Computed values

| crystal | space group | functional | interband ε_2 at 0.5 eV | interband ε_2 at 0.75 eV | interband ε_2 at 1 eV | interband ε_2 at 1.25 eV | interband ε_2 at 1.5 eV | interband ε_2 at 2 eV |
|---|---|---|---|---|---|---|---|---|
| IrLaGe | P2_13, #198 | r2SCAN meta-GGA | 21 | 23 | 22 | 27 | 28 | 20 |